Simulation summary

| compound | symmetry | theory | bulk modulus K [GPa] |
|---|---|---|---|
| Rh2SnTe | P21/c | r2SCAN+rVV10 | 140 |